DFT-PBEsol predicts that CrGe2MoS2 [P2/m, monoclinic] (+3% biaxial strain in the (001) plane, other dimensions held) has a DOS within ~0.4 eV of E_F of 0.626 states/eV per atom, a max. atomic spin moment m_s of 1.547 Bohr magnetons, an energy difference ΔE with respect to the unstrained lattice of 19.59 meV atom⁻¹ and a mean in-plane stress (negative in compression) of 5.730 GPa.
PBE+D3(BJ) gives Mo3NbS4Se4 [P3m1, trigonal] (+4.5% biaxial strain in the (0001) plane) a DOS within ~0.4 eV of E_F of 0.252 states/eV per atom, an energy difference ΔE with respect to the unstrained lattice of 50.65 meV atom⁻¹ and a mean in-plane stress (negative in compression) of 9.135 GPa.